{"compound": "cubic ZnTe", "method": "r2SCAN+rVV10", "density [g/cm³]": 5.70, "energy above competing phases [meV/atom]": -363, "cohesive energy [eV/atom]": 2.63, "experiment": "density = 5.636 g/cm³ (zincblende), cohesive energy = 106.3 kcal/mol"}
{"compound": "TiVO2", "space_group": "P-6", "method": "HSE06 hybrid DFT", "formation energy [eV per atom]": -2.35}
{"compound": "GaRh4NiFe6", "space_group": "P2/m", "method": "r2SCAN meta-GGA", "net magnetic moment [μB per atom]": 1.89}
{"compound": "Sc4SiS8", "space_group": "F-43m", "method": "r2SCAN meta-GGA", "net magnetic moment [μB per atom]": 0.00}
{"compound": "TiLu4N5", "space_group": "I4/m", "method": "r2SCAN meta-GGA", "volume [Å³ per atom]": 12.4}
{"compound": "CrIn2O3", "space_group": "P-3", "method": "r2SCAN+U", "volume [Å³ per atom]": 14.2}
{"compound": "VBaS3", "space_group": "Cmcm", "system": "double counting: following, bands: r2scan, kelvin: 600", "method": "r2SCAN+DMFT at 600 K, paramagnetic", "gap of the paramagnet by DMFT [eV]": 0.0, "paramagnet's largest lasting local moment along one axis by DMFT [μB]": 0.90, "largest instantaneous local moment along one axis by DMFT [μB]": 1.83}
{"compound": "W2BaO7", "space_group": "I4/mmm", "method": "r2SCAN meta-GGA", "volume [Å³ per atom]": 13.1}
{"compound": "BiCuK2", "space_group": "Cmcm", "method": "HSE06 hybrid DFT", "calculated band gap [eV]": 1.39}
{"compound": "SnPtIrSiSb", "space_group": "P21", "system": "spin-unpolarized", "method": "r2SCAN+rVV10", "calculated band gap [eV]": 0.00}
{"compound": "IrWO5", "space_group": "Pnma", "method": "r2SCAN+rVV10", "volume [Å³ per atom]": 14.4}
{"compound": "GaNi2Mn2As(111) slab", "space_group": "P21/m", "method": "r2SCAN meta-GGA", "surface energy [J/m²]": 1.27}
{"compound": "MoCu4O5", "space_group": "I-4", "method": "r2SCAN meta-GGA", "calculated least direct gap [eV]": 0.37}
{"compound": "ScNb3Fe3CoAl16", "space_group": "P4mm", "system": "double counting: fixed, bands: pbesol, kelvin: 600", "method": "PBEsol+DMFT at 600 K with a fixed double counting, paramagnetic", "paramagnet's gap by DMFT [eV]": 0.0, "mass enhancement by DMFT": 2.09, "electronic heat capacity coefficient γ by DMFT, per formula unit [mJ/(mol K²)]": 93.4, "paramagnet's largest lasting local moment along one axis by DMFT [μB]": 1.24, "largest instantaneous local moment along one axis by DMFT [μB]": 1.95}
{"compound": "PdHfO4", "space_group": "P21/c", "method": "r2SCAN meta-GGA", "formation energy [eV per atom]": -2.09}
{"compound": "V2PdMgO6", "space_group": "P1", "method": "r2SCAN meta-GGA", "density [g/cm³]": 5.08, "energy above competing phases [meV/atom]": 176, "cohesive energy [eV/atom]": 5.45}
{"compound": "MnMoF5", "space_group": "C2/c", "system": "(110) surface", "method": "r2SCAN+U", "ionization potential [eV]": 6.80}
{"compound": "IrTeF7", "space_group": "P21/m", "method": "r2SCAN+rVV10", "density [g/cm³]": 5.21, "energy above competing phases [meV/atom]": 82, "cohesive energy [eV/atom]": 3.69}
{"compound": "Sn2WTi", "space_group": "P-3m1", "method": "r2SCAN meta-GGA", "largest atomic moment [μB]": 1.36, "magnetisation [T]": 0.04, "size of the spin polarisation at Fermi level [%]": 10}
{"compound": "Ni3Pd3Si2B", "space_group": "P-62m", "method": "r2SCAN meta-GGA", "net magnetic moment [μB per atom]": 0.00}
{"compound": "TcRuCrO6", "space_group": "R3", "method": "r2SCAN+U", "formation energy [eV per atom]": -1.63}
{"compound": "Re6W2Zr3Hf", "space_group": "Cm", "method": "r2SCAN meta-GGA", "energy above competing phases [meV/atom]": 8, "states at Fermi level [per eV per atom]": 0.86}
{"compound": "AlSr2S3", "space_group": "Cm", "method": "r2SCAN meta-GGA", "calculated least direct gap [eV]": 0.67}
{"compound": "orthorhombic CoNdO3", "space_group": "Pnma", "method": "r2SCAN+U", "density [g/cm³]": 7.74, "experiment": "density = 7.738 g/cm³ (perovskite, from unit-cell volume)"}